Crystal & Space group & System & Functional & Remark & Result \\
\hline
Zr$_2$CoPt & Pmc2$_1$ & - & HSE06 & - & volume 18 Å³/atom \\
Ca$_2$Pd$_4$CuAs$_3$ & P$\bar{4}$m2 & Ca$_\text{Pd}^{0}$ (site 2 of 3), pure-element reservoirs, 30-atom supercell & MACE-MPA-0 (machine-learned potential) & - & formation energy E$_f$ -0.2 eV \\
cobaltic chloride (CoCl$_3$) & P$\bar{3}$1m & atomically thin sheet, 4 ML & MGGAC & - & electron affinity 5.5 eV \\
Y$_4$AlS$_3$ & Cmmm & O$_\text{S}$ (site 2 of 2), substitution level 1/12 & SevenNet-l3i5 (machine-learned potential) & - & substitutional energy -1.0 eV \\
VPtB & Cmcm & - & SevenNet-0 (machine-learned potential) & without LO-TO splitting & highest-frequency Γ mode without LO–TO splitting 813 cm⁻¹ \\
RaSrCdSb2 & Cmc21 & (010) surface, 9.4 Å film & LAK & - & ionization energy 2.6 eV \\
hexagonal yttrium sesquioxide & P$\bar{3}$m1 & (10$\bar{1}$1) surface, 22.1 Å thick layer & HSE06 & - & ionization energy 2.5 eV \\
ZrP$_2$O$_6$F$_2$ & P$\bar{3}$ & F$_\text{i}^{0}$, 33 atoms/cell & r²SCAN & - & highest spin magnetic moment among all atomic sites 0.105 μ_B \\
Ac$_2$SiBr$_2$ & P$\bar{3}$m1 & atomically thin sheet, 3 ML & r2SCAN+D3(BJ)-ATM & - & cleavage energy E$_{cl}$ 0.2 J/m2 \\
FeRh$_2$Al$_3$ & P4/mmm & Fe$_\text{Rh}^{0}$, pure-element reservoirs, 24-atom supercell & LDA & doubtful: it includes the strain energy of another functional's geometry & formation energy E$_f$ 1.8 eV \\
Zr$_4$GaSnC$_2$ & P$\bar{6}$m2 & - & HSE06 & - & density of states within about 0.4 eV of the Fermi energy 0.259 states/eV per atom \\
AgGaSTe & I2$_1$2$_1$2$_1$ & Ge$_\text{Ga}$, Ge doping level: 12.5% & LDA & - & calculated highest occupied to lowest unoccupied eigenvalue gap 0.000 eV \\